Simulation summary

Q: What does r2SCAN + spin-orbit coupling give for HgAs (R-3m)?
A: The r2SCAN gap with the coupling is 0.12 eV.

Task: estimate the r2SCAN + spin-orbit coupling result for Ba6HfO8 (Fm-3m).
Answer: r2SCAN gap with the coupling 2.75 eV